{"formula": "Sr5In", "sg": "#155", "xc": "r2SCAN", "ρ [g/cm³]": 3.282, "mean nearest-neighbour distance [Å]": 3.958, "unit cell dimension a [Å]": 7.010, "length of lattice vector c [Å]": 19.72, "average of the 12 shortest interatomic distances from the In site [Å]": 4.019}
{"formula": "In2S3", "sg": "Imm2", "case": "+1% uniaxial strain along [100]", "xc": "r2SCAN", "unit cell dimension a [Å]": 4.006, "b-axis lattice constant [Å]": 12.09, "length of lattice vector c [Å]": 5.540, "ρ [g/cm³]": 4.033, "mean nearest-neighbour distance [Å]": 2.442, "minimum distance from S to its nearest neighbors [Å]": 2.395, "expt.": "unstrained In2S3 (β, I41/amd): density 4.63 g/cm³ (300 K)"}
{"formula": "GaAlB2P4", "sg": "#38", "case": "in the GaAlB2As4 lattice", "xc": "PBEsol", "computed band gap [eV]": 0.83}
{"formula": "Ca2SbI", "sg": "#166", "xc": "PET-OMAD-S (machine-learned potential)", "formation energy per atom [eV/atom]": -1.33}